Calculated properties

- low-density a-InGaZnO4 model with ρ = 5.24 g·cm⁻³, O atom (bonded to 2 In and 1 Zn at 1.93 to 2.15 Å), no defects, quench #3: LAK on r²SCAN geometries (remark: such values missed their lab check; a learned potential made the glass) C_Q (e²qQ/h) of ¹⁷O 4.24 MHz